Al3Y2Ge (Pmm2)
functional: r2SCAN
resistivity × MFP, worst axis: 29.7 ×10⁻¹⁶ Ω m²

Cu2ErSi2 (I4/mmm)
functional: r2SCAN
resistivity × MFP, worst axis: 17.5 ×10⁻¹⁶ Ω m²

AuRh3La6 (P21/m)
functional: r2SCAN
resistivity × MFP, worst axis: 56.5 ×10⁻¹⁶ Ω m²

Pd4Sb (Cmmm)
functional: r2SCAN
resistivity × MFP, worst axis: 13.1 ×10⁻¹⁶ Ω m²

Ga2Rh2La (I4/mmm)
functional: r2SCAN
resistivity × MFP, worst axis: 23.4 ×10⁻¹⁶ Ω m²

Zn5Rh (P-62m)
functional: r2SCAN
resistivity × MFP, worst axis: 10.1 ×10⁻¹⁶ Ω m²

Pd5La2P2 (P4/mmm)
functional: r2SCAN
resistivity × MFP, worst axis: 43.1 ×10⁻¹⁶ Ω m²

Rh2CaP2 (P-3m1)
functional: r2SCAN
resistivity × MFP, worst axis: 20.8 ×10⁻¹⁶ Ω m²

Cr2Hf2Si2C (C2/m)
functional: r2SCAN
resistivity × MFP, worst axis: 21.5 ×10⁻¹⁶ Ω m²

SrLa2Rh2 (C2/m)
functional: r2SCAN
resistivity × MFP, worst axis: 47.0 ×10⁻¹⁶ Ω m²

MoVNb (Imma)
functional: r2SCAN
resistivity × MFP, worst axis: 16.0 ×10⁻¹⁶ Ω m²

CuIr3La2Sb4 (P-4m2)
functional: r2SCAN
resistivity × MFP, worst axis: 45.7 ×10⁻¹⁶ Ω m²

Cu3RhTi8 (P4/mmm)
functional: r2SCAN
resistivity × MFP, worst axis: 68.4 ×10⁻¹⁶ Ω m²

Pd9In2Te (P4/mmm)
functional: r2SCAN
resistivity × MFP, worst axis: 35.7 ×10⁻¹⁶ Ω m²

Zn3Au2Zr (P6/mmm)
functional: r2SCAN
resistivity × MFP, worst axis: 21.6 ×10⁻¹⁶ Ω m²

In3CuCa3Si2 (P-62m)
functional: r2SCAN
resistivity × MFP, worst axis: 40.1 ×10⁻¹⁶ Ω m²

La2Ir4AuAs3 (P-4m2)
functional: r2SCAN
resistivity × MFP, worst axis: 47.2 ×10⁻¹⁶ Ω m²

Bi6SnIn2Ba3 (P-3m1)
functional: r2SCAN+rVV10
resistivity × MFP, worst axis: 63.7 ×10⁻¹⁶ Ω m²

NiTi3Zr3Sb2 (P-62m)
functional: r2SCAN
resistivity × MFP, worst axis: 75.7 ×10⁻¹⁶ Ω m²

SnIrHf6 (R-3)
functional: r2SCAN
resistivity × MFP, worst axis: 29.9 ×10⁻¹⁶ Ω m²

CuNi2Fe (Pmmm)
functional: r2SCAN
resistivity × MFP, worst axis: 11.8 ×10⁻¹⁶ Ω m²
spin polarization of the current: 47 %

Ga2Ag10Ca (Fmmm)
functional: r2SCAN
resistivity × MFP, worst axis: 17.0 ×10⁻¹⁶ Ω m²

MnMo8Nb2 (C2/m)
functional: r2SCAN
resistivity × MFP, worst axis: 15.3 ×10⁻¹⁶ Ω m²

AlZn2CuSc4 (R-3m)
functional: r2SCAN
resistivity × MFP, worst axis: 15.3 ×10⁻¹⁶ Ω m²

YbGeTe3 (P-31m)
functional: r2SCAN+rVV10
resistivity × MFP, worst axis: 65.2 ×10⁻¹⁶ Ω m²

Ga6TaHf (P4/mmm)
functional: r2SCAN
resistivity × MFP, worst axis: 35.4 ×10⁻¹⁶ Ω m²

Cu3RhNi4 (P2/c)
functional: r2SCAN
resistivity × MFP, worst axis: 12.9 ×10⁻¹⁶ Ω m²
spin polarization of the current: 70 %

Ag4LaCa (Imm2)
functional: r2SCAN
resistivity × MFP, worst axis: 23.4 ×10⁻¹⁶ Ω m²

Mg10LaSr (Pmmm)
functional: r2SCAN
resistivity × MFP, worst axis: 32.6 ×10⁻¹⁶ Ω m²

Ag2RuMg8 (C2/m)
functional: r2SCAN
resistivity × MFP, worst axis: 28.4 ×10⁻¹⁶ Ω m²

SnNi4La2As3 (P-4m2)
functional: r2SCAN
resistivity × MFP, worst axis: 28.6 ×10⁻¹⁶ Ω m²

Ti3SiCN (P-3m1)
functional: r2SCAN
resistivity × MFP, worst axis: 41.5 ×10⁻¹⁶ Ω m²